formula, symmetry, case, functional, remark, result
Al7VO12, "R3, No. 146", -, r²SCAN+U, -, bulk modulus 252 GPa
Ti4AlSnB3N, "P-6m2, No. 187", -, r2SCAN meta-GGA, -, shear modulus 129 GPa; Young's modulus 307 GPa
Mg2AsN3, "Cmc21, No. 36", -, HSE06 hybrid DFT, -, formation energy -0.5 eV per atom
AgHF2, Pa-3, (100) surface, r2SCAN meta-GGA, -, surface energy 0.1 J/m²
Sr5Ta6O20, "P21, No. 4", -, HSE06 hybrid DFT, -, theoretical band gap 4.1 eV
In4SnBi4, "I4/m, No. 87", -, r²SCAN+rVV10, -, magnetic moment 0.0 μB per atom
MgGaIO6, P42nm, -, r²SCAN+rVV10, -, bulk modulus 181 GPa
NdTiO3Cl, "C2/m, No. 12", -, HSE06 hybrid DFT, 4f levels left out, theoretical least direct gap 5.07 eV
MnReO5, "C2/c, No. 15", -, r2SCAN meta-GGA, -, density 5.11 g/cm³; energy above competing phases 124 meV/atom; cohesive energy 5.32 eV/atom
Zr5Ag2Sb, "I4/mcm, No. 140", -, r²SCAN+rVV10, -, volume 22 Å³ per atom
Al2TiO5, "Pnma, No. 62", "ion: H, by: interstitial, directions: 1", "r²SCAN (on a learned potential's structures, which DFT didn't relax again where its forces were small, with any size correction from that potential's own relaxations)", -, migration barrier for interstitial H along the easiest path 0.32 eV
Sr2CdF6, "I4/mmm, No. 139", -, r²SCAN+rVV10, -, volume 15 Å³ per atom
La4Nd2O9, "P-3m1, No. 164", -, G0W0@r²SCAN, 4f levels left out, theoretical band gap by G0W0 5.91 eV
Sr3SnH2, "Cmcm, No. 63", start: r²SCAN, GW (G0W0@r²SCAN), -, theoretical band gap 0.9 eV
YGaSn2, Cmcm, (001) surface, r2SCAN meta-GGA, -, work function 4.0 eV
Hf3Zr4TaC4N4, P63/mmc, -, r2SCAN meta-GGA, -, volume 12 Å³ per atom